Calculated properties

Formula  Symmetry  Case  Theory  Remark  Result
formation of [Mo(C$_4$H$_4$O$_6$)(H$_2$O)$_3$]⁺ from [Mo(H$_2$O)$_6$]³⁺ and C$_4$H$_4$O$_6$²⁻ in aqueous solution with release of 3 H$_2$O  -  ligand, in any protonation state: L-tartrate  ωB97M-V/C-PCM//B3LYP-D4 with no outer waters  the same calculation in ωB97M-V/SMD missed its lab check  log10 of the stability constant at 25 °C 29.3
4H-SiC(000-1) with all other sites capped by H  -  reaction BH3(g) → BH2* + H* (dissociative adsorption) at two neighbouring top atoms (bare C and bare C), surface cell area 0.98 nm²  rev-vdW-DF2//r2SCAN+rVV10  not checked against measurements; its electronic state is in doubt  binding energy before reaction (negative if bound) -1.61 eV
[Zn(C$_5$H$_{10}$NO$_2$S)(H$_2$O)$_3$]+ in water  -  octahedral, singlet, ligand bound by 1 amine N, 1 carboxyl O and 1 thioether S; ligand, in any protonation state: L-methioninate  B3LYP-D4/C-PCM with no outer waters  -  Zn–O(carboxyl) bond length 2.097 Å; Zn-N(amino) bond length 2.107 Å; bond length from Zn to the ligand's thioether S 2.558 Å; shortest Zn–O(water) distance 2.149 Å; longest Zn–OH2 bond length 2.191 Å
TiN  Fm-3m  randomly placed Mo atoms on Ti sites, 2.9 per 100 lattice sites, or 6% of the Ti sites  GGA-PBEsol  -  typical nearest-neighbor distance d(Mo–Mo) 4.55 Å; typical nearest-neighbor distance from Mo to Ti 2.89 Å; typical nearest-neighbor distance from Mo to N 2.14 Å; typical nearest-neighbor distance d(Ti–Ti) 2.95 Å; typical nearest-neighbor distance from Ti to N 2.09 Å; typical nearest-neighbor distance d(N–N) 2.94 Å
polar orthorhombic (Pca21) HfO$_2$ with Ba on 6.25% of the cation sites and Ta on 12.5% of the cation sites  -  no applied stress, one quasirandom Hf$_{26}$Ta$_4$Ba$_2$O$_{64}$ supercell, single-domain homogeneous reversal, Pbcm-mediated, O crossing from one side of the cation planes to the other  DFT-LDA  not checked against measurements  transition-state energy for polarization switching, relative to the initial polar state 99.3 meV per formula unit; end-point energy difference of the switching path (final minus initial) at fixed dopant arrangement 2.6 meV per formula unit; P$_s$ = ΔP/2 along the c axis 63.8 μC/cm²
gaseous Pt(CO)  -  name: carbonylplatinum  G0W0@ωB97X-D3(BJ)//ωB97X-D3(BJ)  not checked against measurements  electron binding energy of occupied level 1, numbered downward from the highest with degenerate levels taken together 8.9 eV; electron binding energy of occupied level 2, numbered downward from the highest with degenerate levels taken together 9.1 eV; electron binding energy of occupied level 3, numbered downward from the highest with degenerate levels taken together 10.4 eV; electron binding energy of occupied level 4, numbered downward from the highest with degenerate levels taken together 15.9 eV; electron binding energy of occupied level 5, numbered downward from the highest with degenerate levels taken together 16.7 eV; electron binding energy of occupied level 6, numbered downward from the highest with degenerate levels taken together 19.3 eV
wurtzite gallium nitride  P6$_3$mc  Cd$_{Ga}$-Cd$_{Ga}$ associate, total magnetic moment 1 μB for q = -1 and 0 μB for q = -2  HSE  the pair isn't bound at some charges  (1-/2-) level relative to the valence band maximum 1.32 eV; (1-/2-) level's depth below the conduction band minimum 1.89 eV
Al(CH$_3$CH(CH$_2$)CH$_3$)2Cl* → Al(CH$_3$CH(CH$_2$)CH$_3$)2* + Cl* on the Al-terminated Ni$_2$Al$_3$(10-11) surface  -  -  RPBE//rev-vdW-DF2  -  transition-state energy relative to the adsorbed reactant 0.16 eV; apparent activation energy relative to the gas-phase reactant -0.33 eV
α-quartz silica  -  Sn$_{Si}$-S$_{O}$ associate, energetically preferred configuration in each charge state  DD-r2SCAN  the supercell may bias an open shell's anisotropy; not checked against measurements  P$_{min}$ (q = +1, E$_F$ at VBM), lowest principal value of the elastic dipole tensor P$_{ij}$ (P > 0 for expansion) -0.3 eV; intermediate principal value of the force dipole tensor (elastic dipole, positive for dilation of the crystal) in the +1 charge state, E$_F$ at the valence band top 4.9 eV; largest elastic dipole eigenvalue at charge +1, Fermi energy at the valence-band maximum (positive if the lattice expands) 11.0 eV
interfacial F in the Al(111)/Ti-TiN(111) coincidence interface (Ti-terminated TiN)  -  1 solute per 0.90 nm², 13:12 surface unit cell match, twist angle 16.1°, TiN strain -1.7% and -1.7%  RPBE  not checked against measurements; an idealized interface, with no sites tried inside the TiN  segregation energy from its most stable form, off the lattice sites beside an empty Al site, in bulk Al (negative if bound) (most stable site) -0.72 eV
amorphous Al$_2$O$_3$ with 7.2 OH groups/nm²  -  surface O atom (bonded to H and 2 Al, and to Zr of the adsorbate; donating an H bond to O; 1.2 Å below the adsorbate-free surface's top heavy atom) beside intact adsorbed Zr(NMe2)4, at a coverage of 0.45/nm²  HSE06 ΔSCF on r2SCAN+rVV10 geometries  its lab check passed, but had no case like this; one small patch, and a learned potential made the glass; the surface is metastable, as it has a lower form; at best metastable, as a reacted form is lower  O 1s core ionization energy (relative to the vacuum level of the surface with no adsorbate, calibrated using one experimental peak) 537.21 eV; O 1s core-level shift with respect to the substrate line 1.22 eV
H interstitial near the SiO$_2$–Ge(001) interface  -  0.4 Å from interface 2 in a-SiO$_2$, bonded to 1 O for q = +1 and to 1 O for q = -1  HSE  one site in one model; includes a wider rearrangement of the stack; its rebonding leaves an atom further out short of a bond; the H stays a proton, with its electrons on the stack's own atoms; its depth differs with its charge; this method missed its lab check; includes rebonding  ΔQ between the relaxed geometries of charge states +1 and -1 13.6 amu^½ Å